Within BLYP, Co2TaB4 (Immm) is found to have an average volume per atom of 8.8 Å3/atom. Sn5MnV2Si (C2) ((001)-plane biaxial strain: +1.2%) was studied in r2SCAN, where its average volume per atom equals 19.8 Å3/atom. Within HSE06, SnGe2SiSe8 (P-4) (-1% biaxial strain in the (100) plane) is found to have an average volume per atom of 28.8 Å3/atom. Within PBEsol, W5V3 (Cmmm) is found to have an average volume per atom of 14.6 Å3/atom.